RbBiSe2 (R-3m)
functional: PET-OMat-S (machine-learned potential)
lowest optical phonon at the zone centre (negative if imaginary): 50.17 cm⁻¹
mean lattice thermal conductivity at 300 K: 1.155 W/(m K)
lattice thermal conductivity across the c axis at 300 K: 1.287 W/(m K)
lattice thermal conductivity along the c axis at 300 K: 0.891 W/(m K)
mean lattice thermal conductivity at 300 K with a single isotope of each element: 1.158 W/(m K)

Zn4S3Se (P-4m2), P = 16 GPa
functional: Stillinger-Weber (force field)
lowest optical phonon at the zone centre (negative if imaginary): 98.12 cm⁻¹

Au8Al (I4/mmm)
functional: r2SCAN
lowest optical phonon at the zone centre (negative if imaginary): 40.71 cm⁻¹

Co3Si2 (R-3m), lattice parameters set to Co3Ge2 values
functional: PBEsol
lowest optical phonon at the zone centre (negative if imaginary): 80.64 cm⁻¹

W2MoSnC4 (P3m1)
functional: r2SCAN
lowest optical phonon at the zone centre (negative if imaginary): 61.99 cm⁻¹

MgHg6Se5Te2 (R3m)
functional: PET-OMAD-S+D3(BJ) (machine-learned potential)
lowest optical phonon at the zone centre (negative if imaginary): 10.53 cm⁻¹

H3SBr (R3m), +1.5% uniaxial strain along [1-100]
functional: rVV10
lowest optical phonon at the zone centre (negative if imaginary): 118.0 cm⁻¹

VSe (vanadium monoselenide) (P63/mmc), (0001) biaxial strain, ε_∥ = -2.4%, ε_⊥ = 0
functional: PBEsol
remark: not the ground state
lowest optical phonon at the zone centre (negative if imaginary): 196.3 cm⁻¹